Computed values

crystal & symmetry & theory & result \\
\hline
ZrAu2Ga & Fm-3m & r2SCAN meta-GGA & mean Fermi velocity 7.716 10⁵ m/s \\
Sn2Ge2SeTe3 & Cm & DFT (PBEsol) & lattice constant a 7.349 Å; lattice constant b 4.239 Å; lattice constant c 14.32 Å; density 6.383 g/cm³; mean distance to the nearest neighbour 2.897 Å; mean distance from Ge to its 6 nearest neighbours 2.956 Å \\
As$_4$BGa$_2$In & Cm, No. 8 & MACE-MPA-0 (machine-learned potential) & formation energy -0.07 eV per atom \\
HfInTi$_6$ & Amm2, No. 38 & DFT (PBEsol) & volume 17.7 Å³ per atom \\